Mo2S3Te [P3m1], -1% uniaxial strain along [11-20] | rVV10 | mean lateral strain ε<sub>lat</sub>: 0.210 %
ordered W<sub>0.25</sub>Mo<sub>0.75</sub> [Cmmm] | LDA | average volume per atom: 15.1 Å3/atom
Ta<sub>2</sub>Nb<sub>2</sub>CN<sub>3</sub> [Cm] | PBEsol | formation enthalpy: -0.68 eV atom⁻¹
NbCr<sub>3</sub>C<sub>4</sub> [C2/m], NSP calculation | PW91 | density of states N(E) averaged over approximately E<sub>F</sub> ± 0.4 eV: 0.892 states/eV per atom